First-principles data

At the transition-state theory on ωB97M-V//r2SCAN+rVV10 with a CCSD(T) cluster correction level, the etch step (*O)3Si(OH) + HF(g) + NH3(g) → (*O)3SiF + H2O(g) + NH3(g) (HF replacing OH, with NH3 as the proton's relay) on α-cristobalite SiO2(101) with 4.9 Q3 silanols per nm² (1.63 nm² slab cell) (remark: r2SCAN+rVV10 missed its lab check on barriers; a higher saddle may lie on the way; other bonds change too; the products lie above the transition state; the saddle covers only a later part of the step) shows a lg(k/s⁻¹) at 25 °C, reactant already adsorbed of -2.6, a lg(k/s⁻¹) at 250 °C, reactant already adsorbed of 4.5 and a lg(k/s⁻¹) at 600 °C, reactant already adsorbed of 8.4.